Fe3Li4MoP4 (Amm2, no. 38), under biaxial strain of -2% in the (100) plane by GGA-PBE -> volume 13.7 Å³ per atom